Calculated properties

Q: What does DFT (r2SCAN) give for tetragonal CoPt$_{12}$Ga$_3$ (space group P4/mmm, tetragonal)?
A: The number of 3d electrons per cobalt atom in filled states is 7.5, the occupied Co 3d band centre relative to E$_F$ is -3.02 eV, the number of 5d electrons per platinum atom in filled states is 8.9, the occupied Pt 5d band centre relative to E$_F$ is -3.51 eV, the number of 4s electrons per gallium atom in filled states is 1.3 and the occupied Ga 4s band centre relative to E$_F$ is -6.86 eV.

Task: estimate the r²SCAN+rVV10 result for monoclinic CeBrCl$_3$ (space group C2/m, monoclinic).
Answer: mean Bader basin volume V$_{Bader}$ of Ce 17.4 Å3, mean Bader basin volume V$_{Bader}$ of Br 32.9 Å3 and mean Bader basin volume V$_{Bader}$ of Cl 28.0 Å3

Task: estimate the r²SCAN+rVV10 result for PdBiSb (space group P21/m).
Answer: width of the hyperbolic frequency range 0.00 eV and absorptive part ε$_2$ of the interband dielectric function averaged from 800 to 2500 nm 41

Task: estimate the r²SCAN+U shifted to the HSE06 gap result for double perovskite bismuth iron chromium oxide.
Answer: refractive index perpendicular to the c axis at 589 nm 2.68 and c-axis refractive index at 589 nm 2.57

Q: What does DFT (r2SCAN) give for tetragonal Sr$_2$Sc$_2$Ge$_2$O (space group I4/mmm, tetragonal)?
A: The mean Bader basin volume V$_{Bader}$ of Sr is 20.9 Å3, the mean Bader basin volume V$_{Bader}$ of Sc is 11.3 Å3, the mean Bader basin volume V$_{Bader}$ of Ge is 40.1 Å3 and the mean Bader basin volume V$_{Bader}$ of O is 13.6 Å3.

Q: What does r²SCAN+U give for Mg2NbVO6 (space group R3)?
A: The bulk modulus B$_0$ is 184 GPa.

Q: What does r²SCAN+rVV10 shifted to the HSE06 gap give for monoclinic Rb$_2$Li$_2$P$_2$S$_6$ (space group C2/m, monoclinic)?
A: The principal index of refraction at λ = 589 nm with vibration direction 36° from c is 2.01, the refractive index at 589 nm for light polarized at 46° to a is 2.06 and the index of refraction for b-polarized light (589 nm) is 2.13.

Task: estimate the DFT (r2SCAN) result for In6SbO12 (space group R-3).
Answer: mean Bader basin volume V$_{Bader}$ of In 11.7 Å3, mean Bader basin volume V$_{Bader}$ of Sb 9.1 Å3 and mean Bader basin volume V$_{Bader}$ of O 12.9 Å3

Q: What does DFT (r2SCAN) give for cubic YMgZn$_4$ (space group F-43m, cubic)?
A: The interband part of Im ε(ω) at a photon energy of 3 eV is 8.9 and the interband part of Im ε(ω) at a photon energy of 5 eV is 5.9.

Task: estimate the DFT (r2SCAN) result for FrSb(PO4)2 (space group P-3).
Answer: number of 2p electrons per oxygen atom in filled states 5.1 and occupied O 2p band center relative to the valence band maximum -2.78 eV

Task: estimate the r²SCAN + spin-orbit coupling result for monoclinic C$_8$H$_4$N$_2$S$_2$ (space group P2$_1$/c, monoclinic).
Answer: spin-orbit-induced spin splitting in the valence band 0.00 meV, linear spin-splitting coefficient for holes 0.00 eV Å, spin splitting of the conduction band 0.00 meV and k-linear conduction-band spin-splitting coefficient 0.00 eV Å

Task: estimate the DFT (r2SCAN) result for orthorhombic Y$_5$MgRh$_6$ (space group Immm, orthorhombic).
Answer: principal EFG component V$_{zz}$ at the Mg site 0.20 ×10²¹ V/m², asymmetry parameter η of the Mg EFG tensor 0.13, Mg quadrupolar coupling constant C$_Q$ (absolute value) 0.975 MHz and highest NQR transition frequency for Mg 0.291 MHz

Q: What does r²SCAN+rVV10 give for orthorhombic PaI$_2$Br$_2$ (space group Cmmm, orthorhombic)?
A: The minimum Pa–Br interatomic distance is 2.69 angstrom and the minimum Pa–I interatomic distance is 3.09 angstrom.

Q: What does DFT (r2SCAN) give for monoclinic Ta$_2$CrMn$_8$Al (space group Cm, monoclinic)?
A: The average QTAIM charge of Ta is 0.60 e, the average QTAIM charge of Cr is 0.42 e, the average QTAIM charge of Mn is -0.30 e and the average QTAIM charge of Al is 0.76 e.

Q: What does r²SCAN+rVV10 give for rhombohedral Rb$_4$CeU$_3$Te$_8$ (space group R-3m, rhombohedral)?
A: The volume is 39 Å^3/atom.

Q: What does DFT (r2SCAN) give for Ca4Pt3Au (space group P4/mmm)?
A: The elastic constant C$_{11}$ is 117 GPa, the elastic constant C$_{12}$ is 46.9 GPa, the elastic constant C$_{13}$ is 53.9 GPa, the elastic constant C$_{33}$ is 107 GPa, the elastic constant C$_{44}$ is 34.5 GPa and the elastic constant C$_{66}$ is 28.0 GPa.

Task: estimate the r²SCAN+rVV10 shifted to the HSE06 gap result for RbKEu2Bi2 (space group P4mm).
Answer: long-wavelength index of refraction 2.60, ε$_∞$ 6.77, n at 589 nm 2.62, Δn (long-wavelength limit) 0.192, birefringence Δn at 589 nm 0.015 and photon energy at which the direct absorption coefficient reaches 1 μm⁻¹ 1.29 eV

Task: estimate the r²SCAN+rVV10 result for monoclinic Te$_3$Se (space group C2/m, monoclinic).
Answer: width of the hyperbolic frequency range 0.20 eV and absorptive part ε$_2$ of the interband dielectric function averaged from 800 to 2500 nm 33

Task: estimate the r²SCAN + spin-orbit coupling result for orthorhombic Y$_3$SbO$_7$ (space group Cmcm, orthorhombic).
Answer: spin-orbit-induced spin splitting in the valence band 0.00 meV, linear spin-splitting coefficient for holes 0.00 eV Å, spin splitting of the conduction band 0.00 meV and k-linear conduction-band spin-splitting coefficient 0.00 eV Å

Q: What does DFT (r2SCAN) give for Sr12Ag6Al (space group Im-3) (remark: metallic, and in good metals electrons carry most of the heat)?
A: The B/G is 2.14, the longitudinal sound velocity is 2.85 km s⁻¹, the transverse speed of sound is 1.53 km s⁻¹, the average sound velocity is 1.71 km s⁻¹, the θ$_{Debye}$ is 152 K and the minimum phonon thermal conductivity is 0.30 W/(m K).

Task: estimate the DFT (r2SCAN) result for CsPaN2 (space group R-3m).
Answer: average QTAIM charge of Cs 0.73 e, average QTAIM charge of Pa 2.52 e and average QTAIM charge of N -1.63 e

Q: What does r²SCAN+rVV10 give for FrCuAu2S2 (space group C2/m)?
A: The electron mass parallel to the b-axis is 0.22 m₀, the effective electron mass at 21° to the [101] direction is 0.29 m₀ and the effective electron mass at 9° to the [10−1] direction is 1.2 m₀.

Task: estimate the r²SCAN+rVV10 shifted to the HSE06 gap result for orthorhombic Ca$_5$In$_2$Sb$_6$ (space group Pbam, orthorhombic).
Answer: calculated absorption edge offset above E$_g$ 0.42 eV, photon energy at which the direct absorption coefficient reaches 10 μm⁻¹ 1.66 eV, optical absorption coefficient for vertical transitions at a wavelength of 589 nm 19 per μm and ideal solar cell efficiency for a 0.5 μm thick absorber with direct absorption only 15.9 %

Task: estimate the DFT (r2SCAN) result for tetragonal Y$_2$CuAl (space group P4/mmm, tetragonal).
Answer: small-sphere absorption in water over the 400–700 nm range 16 μm²/μm³ and small-sphere absorption in water over the 700–1350 nm range 5.5 μm²/μm³